- hexagonal LaPt3Zn2 in P6/mmm: r²SCAN shear modulus 72.0 GPa, Young's modulus 187 GPa, Poisson ratio 0.30, density 13.2 g/cm³, hydrostatic bulk modulus 154 GPa, universal anisotropy index 0.12
- trigonal TlBiNiCl6 in P312: r2SCAN+U+rVV10 shifted to the HSE06 gap onset of direct absorption at 1 per μm 3.74 eV, calculated onset above band gap 0.12 eV, onset of direct absorption at 10 per μm 4.80 eV, direct absorption at 589 nm 0.00 per μm, efficiency of an ideal solar cell 0.5 μm thick by direct absorption 0.4 %
- orthorhombic C6H4Cl2N2NiS in Pmma: r2SCAN+rVV10 mean spins with what they induce (Ni) 2 μB
- hexagonal ordered Cs2.5Rb0.5Bi in P-6m2: r2SCAN+rVV10 volume 55.2 Å³/atom
- Sr2SiO3Cl2 in I4/m: r²SCAN field gradient Vzz (Sr) 8.25 ×10²¹ V/m², field gradient's asymmetry (Sr) 0.57, quadrupole coupling size (Sr) 60.9 MHz, highest NQR line (Sr) 9.87 MHz, field gradient Vzz (Si) -4.77 ×10²¹ V/m², field gradient's asymmetry (Si) 0.44
- trigonal YAgP2Se6 in P-31c: r2SCAN+rVV10 mean Bader charge (Ag) 0.35 e, mean Bader charge (Y) 1.95 e, mean Bader charge (P) 0.44 e, mean Bader charge (Se) -0.53 e
- tetragonal Sc5Ni4Ir in P4/mmm: r²SCAN mean Bader basin volume (Sc) 10.5 Å³, mean Bader basin volume (Ni) 20.2 Å³, mean Bader basin volume (Ir) 24.3 Å³
- tetragonal Rb2TlZrOF5 in I4mm: r²SCAN volume 20.5 Å³/atom
- rhombohedral Rb2CoNp3O12 in R-3m: r²SCAN energy above hull 62 meV/atom, cohesive energy 5.51 eV/atom, density 6.36 g/cm³, formation energy with spin-orbit coupling -2.598 eV/atom
- tetragonal Ni5RuZn4 in P4/mmm: r²SCAN resistivity times mean free path along worst axis 15.1 ×10⁻¹⁶ Ω m², spin polarisation of current 4 %
- tetragonal MgNi4P2 in P4_2/mnm: r²SCAN field gradient Vzz (Mg) -1.22 ×10²¹ V/m², field gradient's asymmetry (Mg) 0.88, quadrupole coupling size (Mg) 5.87 MHz, highest NQR line (Mg) 1.59 MHz, field gradient Vzz (Ni) -2.23 ×10²¹ V/m², field gradient's asymmetry (Ni) 0.09
- rhombohedral NpBr2F in R3m, 237Np Mössbauer spectroscopy: r2SCAN+rVV10 isomer shift against NpAl2 (Np) 34 mm/s